Computed values

When hexagonal AuNa2NbO4 (P-6m2) is calculated with MACE-MPA-0 (machine-learned potential), the lowest optical phonon frequency at Γ (imaginary shown as negative) is -102.7 cm⁻¹.